First-principles data

With r2SCAN on HSE06 geometries, we obtain for a tellurium atom occupying a phosphorus lattice site next to an oxygen atom occupying a phosphorus lattice site in 3C-gallium phosphide (charge +1, spin 1/2, about C1 symmetry, nucleus: P with 4 Ga at 2.32 to 2.37 Å, 2.37 Å from the atom with the most spin) (remark: this charge is never the stable one) a net spin on the atom (in its Voronoi cell) of 0.056 electrons. With DD-PBE0 on HSE06 geometries, we obtain for a hafnium atom occupying an yttrium lattice site next to a hafnium atom occupying an yttrium lattice site in C-type yttrium oxide (charge -1, spin 1/2, on the Y site with 6 O at a mean 2.28 Å and the Y site with 6 O at a mean 2.28 Å, about C1 symmetry, nucleus: Y with 6 O at 2.27 to 2.39 Å, with the most spin) a net spin on the atom (in its Voronoi cell) of 0.171 electrons. Calculations on a chlorine atom occupying a carbon lattice site next to a boron atom occupying a silicon lattice site in 4H-silicon carbide [P63mc, #186] (4H polytype, charge +1, spin 1/2, on the hexagonal site of C and the quasi-cubic site of Si, about C1 symmetry, nucleus: Si with 4 C at 1.87 to 1.90 Å, 3.14 Å from the atom with the most spin) with PBEsol on HSE06 geometries yield a net spin on the atom (in its Voronoi cell) of 0.015 electrons. With r2SCAN on HSE06 geometries, we obtain for an indium atom occupying a tin lattice site in rutile tin dioxide (charge +1, spin 1, about C2v symmetry, nucleus: Sn with 6 O at 2.01 to 2.18 Å, 2.18 Å from the atom with the most spin, mean of 2 alike) a net spin on the atom (in its Voronoi cell) of -0.007 electrons. Calculations on a zirconium atom occupying a hafnium lattice site in ferroelectric orthorhombic hafnium oxide (charge -1, spin 1/2, about C1 symmetry, nucleus: Hf with 7 O at 2.06 to 2.22 Å, 3.51 Å from the atom with the most spin) with PBEsol on HSE06 geometries (remark: the electron may be partly the host's own) yield a net spin on the atom (in its Voronoi cell) of 0.021 electrons. With DFT-HSE06, we obtain for gallium on the arsenic site next to a boron atom occupying a gallium lattice site in ZB gallium arsenide (charge +1, spin 1/2, about Cs symmetry, nucleus: Ga with 4 As at 2.45 to 2.47 Å, 6.24 Å from the atom with the most spin, mean of 2 alike) (remark: probably depends on the cell's size) a net spin on the atom (in its Voronoi cell) of 0.018 electrons, a net s spin on the atom (in its PAW sphere) of 0.001 electrons, a net p spin on the atom (in its PAW sphere) of 0.013 electrons and a net d spin on the atom (in its PAW sphere) of 0.003 electrons. With PBEsol on HSE06 geometries, we obtain for a silicon atom occupying a zirconium lattice site next to a silicon atom occupying a zirconium lattice site in monoclinic zirconia (charge +1, spin 1/2, about C1 symmetry, nucleus: Si with 6 O at 1.77 to 1.90 Å, part of the defect, 5.01 Å from the atom with the most spin) a net spin on the atom (in its Voronoi cell) of 0.000 electrons. Calculations on a phosphorus atom occupying a silicon lattice site next to a nitrogen atom occupying an oxygen lattice site in hafnon (hafnium silicate) (charge +1, spin 1/2, about Cs symmetry, nucleus: Hf with 7 O at 2.11 to 2.42 Å and 1 N at 2.32 Å, 2.32 Å from the atom with the most spin) with PBEsol on HSE06 geometries yield a net spin on the atom (in its Voronoi cell) of -0.010 electrons. Calculations on nickel in an interstitial position next to substitutional gallium in silicon-I (charge 0, spin 1/2, about Cs symmetry, nucleus: Ni with 5 Si at 2.31 to 2.36 Å and 1 Ga at 2.37 Å, part of the defect and with the most spin) with PBEsol on HSE06 geometries yield a net spin on the atom (in its Voronoi cell) of 0.152 electrons. Calculations on an yttrium atom occupying a lanthanum lattice site next to an aluminum atom occupying a lanthanum lattice site in hexagonal lanthanum oxide [P-3m1, #164] (charge +1, spin 1/2, about C1 symmetry, nucleus: La with 7 O at 2.33 to 3.17 Å, 3.17 Å from the atom with the most spin) with r2SCAN on HSE06 geometries (remark: a lower, rearranged state exists) yield a net spin on the atom (in its Voronoi cell) of -0.001 electrons. With PBEsol on HSE06 geometries, we obtain for Y on Zr's site next to interstitial H in HfZrO4 [Pc] (polar orthorhombic phase, Hf and Zr in alternate (001) planes, charge -1, spin 1/2, about C1 symmetry, nucleus: Zr with 7 O at 2.05 to 2.25 Å, 3.53 Å from the atom with the most spin) (remark: this charge is never the stable one) a net spin on the atom (in its Voronoi cell) of 0.029 electrons. With DD-PBE0 on HSE06 geometries, we obtain for a tungsten atom occupying an aluminum lattice site in wurtzite aluminum nitride [P63mc, #186] (charge -1, spin 2, about Cs symmetry, nucleus: Al with 4 N at 1.85 to 1.91 Å, 3.07 Å from the atom with the most spin) (remark: sensitive to the k-mesh) a net spin on the atom (in its Voronoi cell) of 0.013 electrons. With DFT-HSE06, we obtain for a phosphorus atom occupying a silicon lattice site next to a hafnium atom occupying a silicon lattice site in β-silicon nitride (charge 0, spin 1/2, about C1 symmetry, nucleus: P with 4 N at 1.57 to 1.67 Å, part of the defect, 3.07 Å from the atom with the most spin) (remark: this charge is never the stable one) a net spin on the atom (in its Voronoi cell) of 0.024 electrons, a net s spin on the atom (in its PAW sphere) of 0.012 electrons and a net p spin on the atom (in its PAW sphere) of 0.016 electrons. Calculations on Fe on Mg's site in MgO [Fm-3m] (charge 0, spin 2, about C2h symmetry, nucleus: Fe with 6 O at 2.12 to 2.15 Å, part of the defect and with the most spin) with PBEsol on HSE06 geometries yield a net spin on the atom (in its Voronoi cell) of 3.530 electrons. With DD-PBE0 on HSE06 geometries, we obtain for a vacancy on the phosphorus sublattice next to a silicon atom occupying an indium lattice site in cubic indium phosphide [F-43m, #216] (charge +1, spin 1/2, about Cs symmetry, nucleus: In with 3 P at 2.59 to 2.67 Å and 1 In at 3.22 Å, 4.13 Å from the atom with the most spin, mean of 2 alike) a net spin on the atom (in its Voronoi cell) of 0.025 electrons. Calculations on copper in an interstitial position next to a lanthanum atom occupying an aluminum lattice site in corundum (alumina) (charge 0, spin 1/2, about C1 symmetry, nucleus: La with 9 O at 2.15 to 2.95 Å, part of the defect, 2.78 Å from the atom with the most spin) with DFT-HSE06 (remark: this charge is never the stable one) yield a net spin on the atom (in its Voronoi cell) of 0.084 electrons, a net s spin on the atom (in its PAW sphere) of 0.003 electrons, a net p spin on the atom (in its PAW sphere) of 0.008 electrons, a net d spin on the atom (in its PAW sphere) of 0.029 electrons and a net f spin on the atom (in its PAW sphere) of 0.030 electrons.